## bare Cu2O (111) substrate, surface Cu atom (bonded to O, and to O of the adsorbate; 0.6 Å below the adsorbate-free surface's top heavy atom) beside reacted MeSO3H (split into CH3O3S (on Cu) and H (on O)), θ = 0.81 nm⁻²
PBEsol ΔSCF on r2SCAN+rVV10 geometries results
remark: its lab check passed, but had no case like this; another termination may be more stable; the surface is metastable, as it has a lower form; includes a rearrangement of the slab; other products may be lower; less sure for a transition metal in a compound
ΔEB(Cu 2p3/2) relative to the substrate line: 0.20 eV